1. Ta₂TiHfSi₈ [P2, No. 3]: rev-vdW-DF2 formation energy -0.46 eV per atom
2. PuCl₃, 2D sheet: PBEsol+U ionization energy 6.87 eV
3. LiAuH2S2 [Pm], at 3 GPa: PBEsol change in volume -8.889 %
4. OsK₃S₄ [I4/mmm, No. 139], keeping the Rb₃OsS₄ lattice: HSE06 (remark: doubtful) theoretical band gap 0.22 eV
5. C₇H₅P [Pc, No. 7], pressurized to 1.5 GPa: rVV10 (remark: doubtful: the cell isn't fully relaxed) volume 10.6 Å³ per atom
6. Zn₄SeTe₂S [Cm, No. 8], under uniaxial strain of -0.8% in the [001] direction: optB88-vdW electron effective mass 0.11 electron masses
7. Al₇Cu₂Pt₅ [Cmmm, No. 65]: PBEsol formation energy -0.75 eV per atom
8. Li₂MgSiTe₄ [I4̄2m, No. 121]: PBEsol volume 29.7 Å³ per atom